r²SCAN+U predicts that Ba3Fe2TeO9 in P63mc (at a temperature of 600 K) has a cubic forces at classical thermal displacements percent of harmonic of 22, a four phonon percent of heat carrying phonons scattering of 17 and a tunnelling percent of conductivity of 36.
r²SCAN predicts that Mg6Se5S in C2/m (at a temperature of 300 K) has a cubic forces at classical thermal displacements percent of harmonic of 20 and a four phonon percent of heat carrying phonons scattering of 11.
r²SCAN gives La6NiGe2S14 in P3 (at 600 K) a cubic forces at classical thermal displacements percent of harmonic of 24, a four phonon percent of heat carrying phonons scattering of 7 and a tunnelling percent of conductivity of 28.
r²SCAN+U predicts that FeAl(BO3)2 in R-3 (at a temperature of 300 K) has a cubic forces at classical thermal displacements percent of harmonic of 12, a four phonon percent of heat carrying phonons scattering of 3 and a tunnelling percent of conductivity of 1.
r²SCAN+rVV10 predicts that KGdS2 in R-3m (at a temperature of 300 K) has a cubic forces at classical thermal displacements percent of harmonic of 19, a four phonon percent of heat carrying phonons scattering of 7 and a tunnelling percent of conductivity of 1.
r²SCAN+rVV10 predicts that BeIn2Se4 in I-42m (at 300 K) has a cubic forces at classical thermal displacements percent of harmonic of 18, a four phonon percent of heat carrying phonons scattering of 10 and a tunnelling percent of conductivity of 1.
r²SCAN gives Sr5CaO6 in C2/m (at a temperature of 300 K) a cubic forces at classical thermal displacements percent of harmonic of 15 and a four phonon percent of heat carrying phonons scattering of 7.
r²SCAN+U predicts that Co3(C2O4)(SeO3)2 in C2/m (at a temperature of 300 K) has a cubic forces at classical thermal displacements percent of harmonic of 14, a four phonon percent of heat carrying phonons scattering of 14 and a tunnelling percent of conductivity of 9.